Al4Pt2RhRu (#99) was studied in AM05, where its density of states within about 0.2 eV of the Fermi energy equals 0.276 states/eV per atom.
Within r²SCAN, Zn3CuSr (#63) is found to have a density of states within about 0.2 eV of the Fermi energy of 0.531 states/eV per atom.
Within optPBE-vdW, SnGa2Mn2 (#164) is found to have a density of states within about 0.2 eV of the Fermi energy of 0.618 states/eV per atom, a degree of spin polarisation around EF of -23.99 % and a largest on-site spin moment of 2.348 Bohr magnetons.
InB4Sb5 (#44) was studied in r²SCAN, where its density of states within about 0.2 eV of the Fermi energy equals 0.071 states/eV per atom.
Within HSE06, ZnCu2IrSc4 (#166) is found to have a density of states within about 0.2 eV of the Fermi energy of 0.530 states/eV per atom.
Within PBEsol, Cu2PdY3Mg3 (#189) is found to have a density of states within about 0.2 eV of the Fermi energy of 0.993 states/eV per atom, an isotropic shear modulus μ (Hill approximation) of 18.98 GPa, a VRH Young's modulus of 52.09 GPa, a c11 of 89.32 GPa, a c12 of 53.34 GPa and a c13 of 62.12 GPa.
Within HISS, the (110) PtRhFeMg surface (#216) (6.4 Å film) (remark: doubtful: the cells may be in different spin or electronic states, so their differences needn't come from the stated change) is found to have a density of states within about 0.2 eV of the Fermi energy of 0.221 states/eV per atom, a degree of spin polarisation around EF of 1.35 % and a largest on-site spin moment of 3.733 Bohr magnetons.
Within HSEsol, the (110) SnGa5Ti4 surface (#83) (13.4 Å film) is found to have a density of states within about 0.2 eV of the Fermi energy of 0.486 states/eV per atom.